DFT results

compound; space group; system; method; volume that one added Ag atom takes up [Å³]; change of the cell's net moment with one Ag atom added [μB]
Sc4C3; I-43d; Ag_i defect; r²SCAN; 29.9; 1
Zn2TeSe; R3m; interstitial Ag; r2SCAN+rVV10; 20.2; 0.00
CdZn3Se4; P-43m; interstitial Ag; r²SCAN; 22.9; 0.00
CdZn4Te4S; Imm2; Ag_i defect; r2SCAN+rVV10; 22.6; 0.87
IrN2; P21/c; interstitial Ag; r²SCAN; 23.1; 0.85
SrGe4O9; P321; Ag_i defect; r²SCAN; 15.3; 0.00
ordered Cd0.5Zn0.5Te; I-42d; Ag_i defect; r2SCAN+rVV10; 20.5; 0.00
ordered Hg0.25Zn0.75O; Pmn2_1; Ag_i defect; r²SCAN; 21.7; 0.00